Computed values

CuMnO2 (C2/m), DFT+U geometry obtained with the r2SCAN functional / PBE0 / calculated min. direct gap: 3.09 eV
EuZnGeS4 (Fddd) / r²SCAN0 / calculated min. direct gap: 2.24 eV; vs observed: EuZnGeS4 (orthorhombic, Fdd2): band gap 2.26 eV (single crystal)